Computed values

According to optB88-vdW, Hf<sub>6</sub>NO (R-3) (at p = 1.5 GPa) has a density of states within about 0.2 eV of the Fermi level of 0.520 states/eV per atom.